Calculated properties

With PBE+D3, we obtain for trigonal GaIn3SSe2Te in P31m (remark: doubtful: it includes the strain energy of another functional's geometry) a formation energy referenced to the P3m1 phases of In3GaSe2S2 and In3GaSe2Te2 of -1.269 meV/atom.